Computed values

1. bilayer with ZrNI on top of GeH: HSE06 with r2SCAN's spin-orbit shift calculated lower sheet's gap 1.95 eV, calculated upper sheet's gap 1.17 eV
2. Pm-3m AuZn(110) on Fm-3m Pd(100), fit 4: r2SCAN+rVV10 work of separation 3.69 J/m², shortest distance across 2.46 Å, contact potential -0.268 eV